Relaxed structures from a DFT study of Sc on Si's site at the Si core of the 90° Shockley partial in SiC (F-43m)

They can include metastable forms and reference structures, such as a clean host or a free molecule. Learned potentials proposed many of the starting structures, and made any amorphous part.

The defect in the dipole's cell (C288ScSi287, charge +1), relaxed in r2SCAN:
576
Lattice="15.0888 -15.1411 0.0158 16.9147 15.1411 -0.0209 0 0 12.3218" pbc="T T T"
C 8.443 -7.882 0.014
C 13.824 -7.883 0.006
Si 20.905 -7.251 0.007
Si 10.241 -7.245 0.006
C 15.645 -5.364 0.004
C 20.928 -5.379 0.008
Si 22.7 -4.783 0.023
Si 6.6 -4.706 0.012
Si 17.433 -4.735 0.002
C 22.754 -2.899 0.021
C 27.846 -2.916 0.003
C 6.529 -2.817 0.011
Si 8.316 -2.155 0.029
Si 6.014 0.361 0.005
C 16.275 2.211 -0.006
C 27.27 2.158 0
C 5.871 2.255 0.003
Si 7.57 2.949 0.003
Si 12.824 2.9 -0.006
C 18.152 4.733 -0.003
C 23.549 4.682 0.025
C 7.577 4.796 0.002
C 12.864 4.763 0.001
Si 25.352 5.328 0.001
Si 9.342 5.395 0.001
Si 14.63 5.379 -0.001
Si 19.95 5.353 0.001
C 9.34 7.245 0.005
C 14.636 7.255 0.003
C 19.966 7.251 -0.002
Si 11.105 7.856 0.02
Si 16.401 7.888 -0.004
Si 21.755 7.883 0.004
C 11.082 9.716 0.046
C 16.363 9.774 -0.009
C 21.731 9.786 -0.007
Si 12.829 10.357 0.002
Si 18.127 10.409 -0.013
C 7.809 -0.285 0.113
Si 23.545 2.755 0.061
Si 24.524 -2.322 0.167
C 25.058 -0.499 0.6
C 26.591 -0.493 1.31
C 13.056 -12.935 1.539
Si 14.818 -12.297 1.54
C 14.74 -10.407 1.545
C 20.027 -10.356 1.538
Si 11.133 -9.807 1.55
Si 16.508 -9.773 1.543
C 11.131 -7.887 1.549
C 16.493 -7.885 1.544
C 21.775 -7.873 1.549
Si 12.931 -7.256 1.548
Si 18.262 -7.251 1.545
C 12.966 -5.352 1.547
C 18.293 -5.369 1.543
C 7.549 -5.311 1.547
Si 20.067 -4.752 1.546
Si 9.364 -4.684 1.529
Si 14.774 -4.732 1.544
C 20.15 -2.868 1.537
C 3.817 -2.819 1.547
C 9.402 -2.756 1.499
C 14.877 -2.838 1.543
Si 11.295 -2.158 1.506
Si 16.696 -2.207 1.536
C 22.171 -0.382 1.486
C 11.573 -0.268 1.47
C 16.929 -0.32 1.522
Si 3.434 0.344 1.531
Si 13.426 0.342 1.508
Si 18.759 0.31 1.495
Si 30.177 0.312 1.5
C 3.254 2.232 1.527
C 13.629 2.221 1.534
C 18.957 2.198 1.524
Si 26.271 2.725 1.547
Si 15.419 2.849 1.533
Si 20.794 2.803 1.529
Si 4.967 2.922 1.514
Si 10.199 2.912 1.543
C 15.49 4.735 1.539
C 20.845 4.707 1.539
C 26.245 4.665 1.535
C 10.212 4.769 1.544
Si 6.688 5.418 1.529
Si 11.985 5.374 1.544
Si 17.273 5.367 1.537
C 22.666 7.248 1.546
C 17.289 7.257 1.537
Si 13.747 7.872 1.544
Si 19.07 7.888 1.536
C 13.713 9.748 1.545
C 19.039 9.784 1.531
Si 15.463 10.395 1.532
Si 20.817 10.425 1.529
C 15.372 12.28 1.517
Si 17.11 12.931 1.513
C 16.895 14.823 1.5
Si 23.546 -7.287 1.555
Si 7.543 -7.243 1.558
C 23.543 -5.442 1.56
Si 25.293 -4.835 1.624
Si 21.925 -2.271 1.551
Si 26.966 -2.328 1.55
Si 5.59 -2.15 1.554
C 5.243 -0.265 1.562
C 8.425 2.327 1.557
Si 22.653 5.324 1.564
C 11.985 7.237 1.556
C 25.264 -2.993 1.712
Si 8.197 0.519 1.742
C 24.385 2.107 1.652
Si 23.921 0.232 1.864
C 29.28 -0.336 3
Si 21.34 0.268 3.015
Si 27.403 0.265 2.956
Si 14.466 12.917 3.049
C 15.714 -12.926 3.082
Si 17.459 -12.282 3.085
C 12.052 -10.422 3.087
C 17.395 -10.4 3.087
Si 13.836 -9.784 3.085
Si 19.145 -9.753 3.088
C 8.443 -7.891 3.095
C 13.824 -7.887 3.086
C 19.132 -7.884 3.087
Si 15.61 -7.258 3.085
Si 20.893 -7.266 3.09
Si 10.238 -7.241 3.089
C 15.646 -5.367 3.082
C 20.904 -5.412 3.088
C 10.256 -5.312 3.085
Si 22.67 -4.842 3.092
Si 6.651 -4.654 3.087
Si 12.077 -4.703 3.083
Si 17.433 -4.737 3.082
C 22.677 -3.018 3.087
C 27.849 -2.903 3.097
C 12.146 -2.791 3.079
C 17.534 -2.849 3.076
C 6.65 -2.673 3.08
Si 2.863 -2.196 3.078
Si 8.596 -2.154 3.081
Si 14.009 -2.194 3.077
Si 19.326 -2.225 3.074
C 2.615 -0.305 3.069
C 9.128 -0.318 3.08
C 14.227 -0.306 3.072
C 19.543 -0.337 3.051
Si 0.815 0.324 3.061
Si 16.076 0.325 3.063
Si 10.86 0.355 3.077
Si 5.991 0.543 3.065
C 11.012 2.232 3.078
C 16.273 2.21 3.071
C 21.657 2.155 3.092
C 27.246 2.163 3.059
C 5.815 2.38 3.072
Si 18.082 2.839 3.067
Si 29.035 2.818 3.055
Si 12.79 2.858 3.078
Si 7.555 3.005 3.074
C 12.843 4.733 3.084
C 18.155 4.733 3.074
C 23.546 4.678 3.125
C 7.574 4.832 3.077
Si 25.353 5.322 3.084
Si 9.344 5.405 3.081
Si 14.618 5.364 3.08
Si 19.955 5.355 3.078
C 14.628 7.243 3.083
C 9.341 7.254 3.085
C 19.976 7.262 3.076
Si 11.109 7.85 3.102
Si 16.396 7.882 3.077
Si 21.77 7.9 3.081
C 11.092 9.7 3.127
C 16.36 9.769 3.072
C 21.762 9.827 3.071
Si 12.828 10.359 3.091
Si 18.123 10.406 3.068
C 18.026 12.295 3.057
Si 23.534 2.755 3.181
Si 24.358 -2.347 3.264
C 23.845 -0.513 3.727
C 22.306 -0.502 4.4
Si 8.214 0.518 4.425
C 26.736 -0.38 4.542
C 13.04 -12.938 4.617
Si 14.81 -12.3 4.623
C 14.736 -10.41 4.626
C 20.028 -10.355 4.639
Si 11.151 -9.784 4.63
Si 16.505 -9.775 4.629
C 11.141 -7.874 4.628
C 16.49 -7.889 4.627
C 21.776 -7.869 4.634
Si 18.259 -7.255 4.628
Si 23.547 -7.278 4.642
Si 7.543 -7.243 4.634
Si 12.936 -7.25 4.624
C 18.288 -5.376 4.624
C 23.545 -5.426 4.645
C 7.549 -5.311 4.629
C 12.968 -5.348 4.619
Si 20.061 -4.766 4.625
Si 9.364 -4.684 4.641
Si 14.775 -4.731 4.619
C 20.137 -2.893 4.618
C 3.819 -2.819 4.614
C 14.876 -2.838 4.612
Si 21.908 -2.328 4.608
Si 26.961 -2.271 4.627
Si 5.592 -2.15 4.603
Si 16.693 -2.206 4.612
C 5.254 -0.263 4.577
C 16.915 -0.319 4.602
Si 3.44 0.346 4.604
Si 13.429 0.342 4.641
Si 18.733 0.315 4.592
Si 30.15 0.309 4.561
C 3.256 2.233 4.612
C 13.631 2.221 4.621
C 18.942 2.204 4.61
C 8.424 2.326 4.596
Si 15.422 2.848 4.614
Si 20.774 2.817 4.616
Si 26.342 2.805 4.633
Si 4.968 2.923 4.63
Si 10.2 2.912 4.613
C 15.491 4.734 4.619
C 20.837 4.718 4.622
C 26.281 4.71 4.62
C 10.211 4.768 4.617
Si 22.647 5.336 4.645
Si 6.689 5.421 4.623
Si 11.985 5.373 4.628
Si 17.275 5.365 4.615
C 11.986 7.235 4.638
C 17.289 7.256 4.616
C 22.663 7.255 4.626
Si 13.748 7.868 4.625
Si 19.071 7.887 4.615
C 13.716 9.741 4.624
C 19.04 9.783 4.608
Si 15.462 10.396 4.611
Si 20.818 10.424 4.609
C 15.369 12.285 4.595
Si 17.107 12.932 4.593
C 16.88 14.823 4.569
Si 25.302 -4.824 4.682
C 25.279 -2.973 4.736
C 9.403 -2.756 4.663
Si 11.296 -2.158 4.652
C 11.575 -0.268 4.683
C 24.559 2.141 4.736
Si 24.99 0.259 4.948
C 7.809 -0.285 6.045
Si 21.514 0.26 6.04
C 6.53 -2.817 6.15
Si 8.317 -2.157 6.132
Si 19.338 -2.221 6.147
C 2.624 -0.305 6.147
C 19.632 -0.338 6.091
C 29.363 -0.339 6.119
Si 0.816 0.322 6.138
Si 16.093 0.323 6.144
Si 27.569 0.263 6.077
Si 6.014 0.363 6.141
C 21.69 2.158 6.132
C 5.87 2.256 6.143
Si 7.569 2.95 6.149
Si 18.127 10.409 6.148
C 18.032 12.298 6.135
Si 14.472 12.908 6.137
C 15.715 -12.927 6.162
Si 17.466 -12.288 6.174
C 12.056 -10.415 6.171
C 17.398 -10.4 6.169
Si 13.839 -9.78 6.169
Si 19.148 -9.744 6.177
C 8.443 -7.881 6.177
C 13.824 -7.884 6.166
C 19.138 -7.87 6.17
Si 15.61 -7.256 6.166
Si 20.905 -7.251 6.175
Si 10.241 -7.245 6.172
C 15.645 -5.364 6.161
C 20.928 -5.379 6.171
C 10.271 -5.327 6.169
Si 22.7 -4.783 6.183
Si 6.6 -4.706 6.164
Si 12.092 -4.72 6.164
Si 17.433 -4.735 6.162
C 22.753 -2.899 6.182
C 27.846 -2.916 6.164
C 12.192 -2.824 6.16
C 17.538 -2.845 6.152
Si 2.873 -2.193 6.159
Si 14.035 -2.2 6.157
C 14.287 -0.315 6.153
C 16.275 2.211 6.154
C 27.27 2.158 6.162
C 11.062 2.344 6.167
Si 18.08 2.843 6.151
Si 23.545 2.755 6.221
Si 29.046 2.828 6.151
Si 12.825 2.901 6.163
C 18.152 4.733 6.157
C 23.549 4.682 6.185
C 7.577 4.796 6.151
C 12.864 4.763 6.167
Si 25.352 5.328 6.163
Si 9.342 5.395 6.159
Si 14.63 5.379 6.162
Si 19.95 5.353 6.161
C 9.34 7.245 6.162
C 14.636 7.255 6.164
C 19.966 7.251 6.158
Si 11.105 7.856 6.181
Si 16.401 7.888 6.157
Si 21.755 7.883 6.162
C 11.082 9.716 6.206
C 16.364 9.774 6.152
C 21.731 9.786 6.152
Si 12.829 10.357 6.163
Si 24.524 -2.322 6.327
Si 10.919 0.502 6.298
C 25.057 -0.499 6.762
Si 8.817 0.54 7.397
C 26.591 -0.493 7.471
C 22.17 -0.381 7.644
C 5.236 -0.327 7.603
Si 18.771 0.311 7.648
C 13.058 -12.936 7.702
Si 14.821 -12.298 7.706
C 14.741 -10.408 7.707
C 20.035 -10.378 7.7
Si 11.132 -9.806 7.713
Si 16.509 -9.775 7.71
C 11.131 -7.885 7.713
C 16.493 -7.886 7.707
C 21.779 -7.885 7.712
Si 12.933 -7.259 7.708
Si 18.263 -7.252 7.71
Si 23.546 -7.287 7.715
Si 7.545 -7.232 7.719
C 12.969 -5.358 7.705
C 18.292 -5.369 7.704
C 23.542 -5.442 7.719
C 7.55 -5.291 7.708
Si 20.067 -4.752 7.709
Si 9.366 -4.657 7.688
Si 14.776 -4.734 7.702
C 20.148 -2.867 7.698
C 3.807 -2.839 7.706
C 14.886 -2.841 7.696
C 9.406 -2.703 7.655
Si 21.924 -2.271 7.711
Si 26.966 -2.328 7.711
Si 5.568 -2.156 7.673
Si 11.341 -2.162 7.689
Si 16.704 -2.205 7.691
C 11.741 -0.304 7.739
C 16.953 -0.319 7.668
Si 3.485 0.331 7.695
Si 13.51 0.329 7.713
Si 30.182 0.312 7.663
C 3.274 2.221 7.69
C 13.642 2.219 7.702
C 18.963 2.2 7.683
C 8.45 2.338 7.668
Si 26.271 2.726 7.709
Si 20.798 2.805 7.689
Si 5.007 2.878 7.709
Si 15.428 2.851 7.698
Si 10.202 2.964 7.701
C 15.494 4.736 7.7
C 20.847 4.71 7.699
C 26.245 4.667 7.697
C 10.222 4.804 7.707
Si 22.655 5.328 7.724
Si 6.695 5.398 7.698
Si 11.993 5.389 7.707
Si 17.276 5.368 7.698
C 11.99 7.247 7.717
C 17.289 7.256 7.698
C 22.668 7.253 7.706
Si 13.75 7.877 7.706
Si 19.069 7.886 7.697
C 13.715 9.751 7.706
C 19.036 9.779 7.691
Si 15.464 10.397 7.693
Si 20.813 10.418 7.69
C 15.374 12.282 7.678
Si 17.113 12.931 7.675
C 16.904 14.822 7.663
Si 25.292 -4.834 7.784
C 24.384 2.108 7.813
C 25.264 -2.993 7.872
Si 23.92 0.233 8.024
Si 27.405 0.265 9.117
C 15.724 -12.929 9.243
Si 17.477 -12.294 9.247
C 12.052 -10.422 9.248
C 17.4 -10.407 9.248
Si 13.837 -9.785 9.246
Si 19.155 -9.768 9.249
C 13.825 -7.888 9.246
C 19.134 -7.892 9.248
Si 15.609 -7.258 9.246
C 15.646 -5.367 9.243
C 20.904 -5.417 9.249
C 10.257 -5.292 9.246
Si 12.088 -4.715 9.244
Si 17.433 -4.735 9.243
Si 6.648 -4.633 9.249
C 22.676 -3.018 9.248
C 12.18 -2.822 9.24
C 17.535 -2.846 9.237
C 6.637 -2.639 9.241
Si 2.868 -2.204 9.239
Si 14.043 -2.195 9.238
Si 19.327 -2.222 9.235
Si 8.584 -2.105 9.242
C 2.643 -0.315 9.23
C 14.348 -0.313 9.232
C 19.547 -0.333 9.213
C 29.282 -0.336 9.161
C 8.943 -0.226 9.239
Si 0.837 0.32 9.221
Sc 6.473 0.257 9.233
Si 16.134 0.323 9.224
Si 21.342 0.27 9.175
Si 10.884 0.36 9.238
C 11.005 2.248 9.239
C 16.291 2.212 9.232
C 27.246 2.163 9.22
C 5.877 2.338 9.234
Si 18.092 2.843 9.228
Si 29.036 2.817 9.216
Si 7.585 2.945 9.237
Si 12.796 2.86 9.24
C 12.846 4.738 9.245
C 18.161 4.736 9.235
C 7.599 4.801 9.237
Si 25.353 5.327 9.245
Si 9.346 5.42 9.242
Si 14.622 5.366 9.241
Si 19.959 5.358 9.239
C 14.629 7.245 9.243
C 9.341 7.265 9.246
C 19.978 7.264 9.237
Si 16.397 7.883 9.238
Si 21.773 7.903 9.242
C 16.36 9.769 9.233
C 21.764 9.829 9.232
Si 18.124 10.404 9.229
C 18.027 12.293 9.218
Si 14.468 12.918 9.21
C 8.443 -7.881 9.256
Si 20.895 -7.274 9.251
Si 10.236 -7.231 9.25
Si 22.669 -4.844 9.253
C 27.85 -2.901 9.258
C 21.659 2.158 9.253
Si 23.534 2.757 9.342
C 23.547 4.682 9.286
Si 11.11 7.856 9.263
C 11.093 9.705 9.288
Si 12.829 10.362 9.252
Si 24.357 -2.347 9.425
C 23.844 -0.513 9.888
C 22.305 -0.501 10.562
C 26.735 -0.38 10.702
C 11.743 -0.303 10.736
Si 30.155 0.309 10.72
C 16.888 14.822 10.727
C 13.042 -12.939 10.777
Si 14.813 -12.302 10.78
C 14.737 -10.411 10.786
C 20.036 -10.377 10.799
Si 11.151 -9.783 10.789
Si 16.506 -9.777 10.785
C 11.141 -7.872 10.786
C 16.49 -7.889 10.786
C 21.78 -7.881 10.793
Si 12.937 -7.252 10.786
Si 18.26 -7.256 10.785
Si 23.547 -7.279 10.804
Si 7.544 -7.232 10.795
C 12.972 -5.354 10.783
C 18.287 -5.376 10.784
C 23.545 -5.426 10.807
C 7.551 -5.291 10.791
Si 20.061 -4.766 10.785
Si 25.302 -4.823 10.843
Si 9.366 -4.657 10.804
Si 14.777 -4.732 10.783
C 20.135 -2.892 10.779
C 3.807 -2.84 10.776
C 14.885 -2.84 10.78
C 9.406 -2.702 10.829
Si 21.907 -2.328 10.77
Si 26.961 -2.271 10.788
Si 5.568 -2.156 10.806
Si 11.342 -2.162 10.791
Si 16.702 -2.203 10.778
C 16.939 -0.317 10.777
Si 3.488 0.331 10.764
Si 13.512 0.328 10.757
Si 18.745 0.316 10.761
C 3.276 2.221 10.771
C 13.644 2.218 10.775
C 18.949 2.205 10.774
C 8.449 2.337 10.806
Si 20.777 2.819 10.778
Si 26.341 2.806 10.793
Si 5.009 2.879 10.757
Si 15.43 2.85 10.771
Si 10.201 2.963 10.776
C 15.495 4.736 10.779
C 20.84 4.72 10.784
C 26.28 4.711 10.779
C 10.222 4.803 10.775
Si 22.649 5.339 10.806
Si 6.696 5.4 10.776
Si 11.992 5.388 10.787
Si 17.277 5.366 10.776
C 11.991 7.245 10.799
C 17.29 7.255 10.777
C 22.666 7.26 10.788
Si 13.751 7.873 10.785
Si 19.07 7.885 10.777
C 13.718 9.745 10.785
C 19.037 9.777 10.769
Si 15.464 10.398 10.772
Si 20.813 10.416 10.77
C 15.371 12.286 10.756
Si 17.11 12.931 10.753
C 25.279 -2.973 10.897
C 5.239 -0.327 10.862
C 24.559 2.142 10.897
Si 24.99 0.259 11.109
Si 8.816 0.54 11.081
Si 21.514 0.26 12.206
Si 27.569 0.263 12.236
Si 10.918 0.502 12.177
C 15.715 -12.927 12.319
Si 17.466 -12.288 12.316
C 12.056 -10.415 12.329
C 17.398 -10.4 12.325
Si 13.839 -9.78 12.328
Si 19.148 -9.744 12.32
C 19.138 -7.87 12.326
Si 15.61 -7.256 12.326
C 10.271 -5.327 12.324
Si 12.092 -4.72 12.324
C 12.192 -2.824 12.321
C 17.538 -2.845 12.319
Si 2.872 -2.193 12.316
Si 14.035 -2.2 12.32
Si 19.338 -2.221 12.312
C 2.622 -0.306 12.305
C 14.287 -0.315 12.318
C 19.632 -0.338 12.261
C 29.363 -0.339 12.277
Si 0.815 0.322 12.298
Si 16.093 0.323 12.312
C 21.69 2.157 12.295
C 11.062 2.344 12.31
Si 18.08 2.843 12.312
Si 29.046 2.828 12.309
C 18.031 12.298 12.298
Si 14.472 12.908 12.297
